With SevenNet-l3i5 (machine-learned potential), we obtain for CaMg2Ru (Cmcm, No. 63) a lowest optical-branch frequency at the BZ center (negative for an imaginary mode) of 66.05 cm⁻¹.
Calculations on RhAl3 (P6_3/mmc, No. 194) with PET-MAD-S 1.6 (machine-learned potential) yield a lowest optical-branch frequency at the BZ center (negative for an imaginary mode) of 88.97 cm⁻¹.
With PET-OMat-S (machine-learned potential), we obtain for Ti2SnP (P63/mmc) a lowest optical-branch frequency at the BZ center (negative for an imaginary mode) of 73.65 cm⁻¹.
With MACE-MPA-0 (machine-learned potential), we obtain for Hg2Mg2STe3 (Pmmm, No. 47) a lowest optical-branch frequency at the BZ center (negative for an imaginary mode) of -56.23 cm⁻¹.
Calculations on PbHg2SSe2 (Cmc2_1, No. 36) with GGA-PBEsol yield a lowest optical-branch frequency at the BZ center (negative for an imaginary mode) of 16.83 cm⁻¹, an ε∞ (isotropic average) of 9.313 and a directionally averaged long-wavelength refractive index of 3.052.
Calculations on In2AsBi (I-42d, No. 122) with SevenNet-0 (machine-learned potential) yield a lowest optical-branch frequency at the BZ center (negative for an imaginary mode) of 38.49 cm⁻¹.
With r2SCAN+D3(BJ)-ATM, we obtain for Ca2Ti2SnO8 (C2/m) a lowest optical-branch frequency at the BZ center (negative for an imaginary mode) of 66.77 cm⁻¹, an ε∞ (isotropic average) of 4.040 and a directionally averaged long-wavelength refractive index of 2.010.
With SevenNet-0 (machine-learned potential), we obtain for Co7Cu (Fm-3m) a lowest optical-branch frequency at the BZ center (negative for an imaginary mode) of 101.3 cm⁻¹.
Calculations on YScTl2Te4 (P2/m) with GGA-PBEsol yield a lowest optical-branch frequency at the BZ center (negative for an imaginary mode) of 30.66 cm⁻¹.
Calculations on Ba2RuAu (R3m, No. 160) with PET-OMat-S (machine-learned potential) yield a lowest optical-branch frequency at the BZ center (negative for an imaginary mode) of 50.76 cm⁻¹.
Calculations on C6F8O4 (P-1) (at 6 GPa) with HSE06+D3(BJ) yield a lowest optical-branch frequency at the BZ center (negative for an imaginary mode) of 77.96 cm⁻¹.
Calculations on In2Ge2O7 (P43212) with GGA-PBEsol yield a lowest optical-branch frequency at the BZ center (negative for an imaginary mode) of 60.35 cm⁻¹, an ε∞ (isotropic average) of 4.312, a directionally averaged long-wavelength refractive index of 2.076 and a birefringence (ne − no) of 0.009.